First-principles data

- GaNi3 [R-3m]: DFT (PBEsol) density of states within about 0.4 eV of the Fermi level 1.025 states/eV per atom, spin polarisation near the Fermi level -17.46 %, largest spin moment on one atom 0.173 μB